Calculated properties

crystal; space group; theory; calculated bandgap energy [eV]
Cu2Zn(SO3)2·2H2O; P21/c, No. 14; HSE06; 5.51
C12H8AgN2O4; P21/c, No. 14; HSE06; 2.29
CdZn2O3; Cc; HSE06; 1.72
La4Ru2In; P1, No. 1; r2SCAN; 0.00